DFT results

m-HfO₂, zirconium–magnesium complex (Zr_Hf–Mg_Hf), charge 0, atom: Mg with 7 O at 2.03 to 2.33 Å, part of the defect | r²SCAN | Bader charge of Mg (ground state) 1.71 e
interstitial Mg in amorphous Ir₄₅Ta₅₅, geometry-optimized from the largest cavities, site average | r²SCAN (remark: a learned potential made the glass) | Bader charge of Mg (at rest) 1.56 e | Bader volume of Mg (at rest) 5.0 Å³ | magnetic moment of Mg (at rest) 0 μB | distance from Mg to its nearest atom (at rest) 2.52 Å
Mg on Mo's site in amorphous MoN, mean over sites | r²SCAN (remark: a learned potential made the glass) | Bader charge of Mg 1.69 e | Bader volume of Mg 4.7 Å³ | magnetic moment of Mg 0 μB | distance from Mg to its nearest atom 2.03 Å
an extra Mg atom in amorphous Ta75Si25, relaxed from the largest voids, mean over sites | r²SCAN (remark: a learned potential made the glass) | Bader charge of Mg (at rest) 1.51 e | Bader volume of Mg (at rest) 5.1 Å³ | magnetic moment of Mg (at rest) 0 μB | distance from Mg to its nearest atom (at rest) 2.54 Å